## trigonal Rh7Ni2 in No. 162, platinum dopant on a nickel site, 1 in 6
r2SCAN+rVV10 results
remark: doubtful
net spin magnetic moment per cell: 11.56 μB

## WSe6ICl6 in P-1, S substituting for Se (site 3 of 3), 1 in 12
PET-MAD-S 1.6 (machine-learned potential) results
remark: doubtful: it includes the strain energy of another functional's geometry
substitutional energy: 0.0 eV